First-principles data

| Crystal | System | Functional | Remark | Result |
|---|---|---|---|---|
| an isolated pair of neutral Ti and Zn atoms | lowest electronic state found, the interaction energy over the bare nuclei's repulsion | scalar-relativistic r²SCAN | not checked against measurements; r2SCAN's free Ti atom has a configuration that isn't the lowest in CCSD(T) | screening function at r = 1.5 Å 0.00169; screening function at r = 1.6 Å 0.00122; screening function at r = 1.8 Å 0.000590; screening function at r = 2 Å 0.000226; screening function at r = 2.2 Å 1.65e-05; screening function at r = 2.4 Å -9.43e-05 |
| InGaZnO4 quenched into the amorphous state at 3 K ps⁻¹ | O atom (bonded to 1 In, 1 Ga and 1 Zn at 1.87 to 2.09 Å), defect-free, quenched sample 7 | HSE06 on r²SCAN geometries | such values missed their lab check; a learned potential made the glass | ¹⁷O NMR quadrupolar coupling parameter C_Q 4.55 MHz |